## CdHPO$_3$ (R-3)
r²SCAN results
mean Bader basin volume (Cd): 14.7 Å³
mean Bader basin volume (H): 9.5 Å³
mean Bader basin volume (P): 3.7 Å³
mean Bader basin volume (O): 15.4 Å³

## Na$_3$Cu$_3$P$_2$ (R-3m)
r²SCAN results
mean Bader basin volume (Na): 9.8 Å³
mean Bader basin volume (Cu): 17.6 Å³
mean Bader basin volume (P): 32.0 Å³

## La$_3$Ni$_2$Ga$_2$ (Pbcm)
r²SCAN results
mean Bader basin volume (La): 24.2 Å³
mean Bader basin volume (Ni): 18.2 Å³
mean Bader basin volume (Ga): 23.7 Å³

## Rb$_2$TiHF$_7$ (P2$_1$/m)
r²SCAN results
mean Bader basin volume (Rb): 25.4 Å³
mean Bader basin volume (Ti): 6.5 Å³
mean Bader basin volume (H): 1.0 Å³
mean Bader basin volume (F): 16.6 Å³

## Ba$_3$MgNp$_2$O$_9$ (C2)
r2SCAN+U results
mean Bader basin volume (Ba): 23.3 Å³
mean Bader basin volume (Mg): 4.8 Å³
mean Bader basin volume (Np): 14.4 Å³
mean Bader basin volume (O): 14.3 Å³

## Cs3Sb2I6Br3 (P-3m1)
r2SCAN+rVV10 results
mean Bader basin volume (Cs): 41.8 Å³
mean Bader basin volume (Sb): 21.9 Å³
mean Bader basin volume (I): 49.8 Å³
mean Bader basin volume (Br): 40.4 Å³

## Gd$_4$OsCl$_4$ (C2/c)
r2SCAN+rVV10 results
mean Bader basin volume (Gd): 19.4 Å³
mean Bader basin volume (Os): 33.4 Å³
mean Bader basin volume (Cl): 29.9 Å³

## LuI$_3$ (R-3)
r2SCAN+rVV10 results
mean Bader basin volume (Lu): 15.2 Å³
mean Bader basin volume (I): 48.6 Å³

## TmZnSn2 (P4/nmm)
r²SCAN results
mean Bader basin volume (Tm): 16.9 Å³
mean Bader basin volume (Zn): 17.4 Å³
mean Bader basin volume (Sn): 27.9 Å³

## ScTaNbO$_6$ (P4$_2$nm)
r²SCAN results
mean Bader basin volume (Sc): 8.4 Å³
mean Bader basin volume (Ta): 9.0 Å³
mean Bader basin volume (Nb): 10.4 Å³
mean Bader basin volume (O): 13.2 Å³

## Ta6RhAu (Pm-3)
r²SCAN results
mean Bader basin volume (Ta): 16.0 Å³
mean Bader basin volume (Rh): 20.6 Å³
mean Bader basin volume (Au): 22.0 Å³

## Rb$_2$PdS$_2$ (Immm)
r2SCAN+rVV10 results
mean Bader basin volume (Rb): 26.1 Å³
mean Bader basin volume (Pd): 21.0 Å³
mean Bader basin volume (S): 28.0 Å³

## YPd6Ga4 (P-6m2)
r²SCAN results
mean Bader basin volume (Y): 15.8 Å³
mean Bader basin volume (Pd): 18.3 Å³
mean Bader basin volume (Ga): 13.2 Å³

## Sr$_4$AgSn$_8$ (Pmm2)
r²SCAN results
mean Bader basin volume (Sr): 21.2 Å³
mean Bader basin volume (Ag): 25.0 Å³
mean Bader basin volume (Sn): 37.4 Å³

## Sr2Au3 (Cmcm)
r²SCAN results
mean Bader basin volume (Sr): 20.0 Å³
mean Bader basin volume (Au): 32.3 Å³

## Zr$_4$CuP (P4/mcc)
r²SCAN results
mean Bader basin volume (Zr): 18.4 Å³
mean Bader basin volume (Cu): 19.3 Å³
mean Bader basin volume (P): 20.1 Å³

## Ca$_3$Pd$_6$Bi$_5$ (Immm)
r²SCAN results
mean Bader basin volume (Ca): 14.8 Å³
mean Bader basin volume (Pd): 21.3 Å³
mean Bader basin volume (Bi): 29.5 Å³

## Mg4PdSn (C2/c)
r²SCAN results
mean Bader basin volume (Mg): 8.9 Å³
mean Bader basin volume (Pd): 39.7 Å³
mean Bader basin volume (Sn): 55.4 Å³

## OsO$_4$ (I-42m)
r2SCAN+rVV10 results
mean Bader basin volume (Os): 11.9 Å³
mean Bader basin volume (O): 15.8 Å³

## Y$_4$FeAg (C2/c)
r²SCAN results
mean Bader basin volume (Y): 22.3 Å³
mean Bader basin volume (Fe): 30.1 Å³
mean Bader basin volume (Ag): 40.1 Å³

## KCoScBr$_6$ (C2)
r2SCAN+U+rVV10 results
mean Bader basin volume (K): 21.9 Å³
mean Bader basin volume (Co): 11.6 Å³
mean Bader basin volume (Sc): 10.3 Å³
mean Bader basin volume (Br): 38.6 Å³

## RbTl$_2$InBr$_4$ (P2/m)
r2SCAN+rVV10 results
mean Bader basin volume (Rb): 28.3 Å³
mean Bader basin volume (Tl): 33.4 Å³
mean Bader basin volume (In): 32.7 Å³
mean Bader basin volume (Br): 41.5 Å³

## ScMn$_4$Ge$_6$ (I-42m)
r²SCAN results
mean Bader basin volume (Sc): 12.5 Å³
mean Bader basin volume (Mn): 12.2 Å³
mean Bader basin volume (Ge): 19.4 Å³

## CaRh$_2$Al$_9$ (P6/mmm)
r²SCAN results
mean Bader basin volume (Ca): 16.6 Å³
mean Bader basin volume (Rh): 38.6 Å³
mean Bader basin volume (Al): 14.1 Å³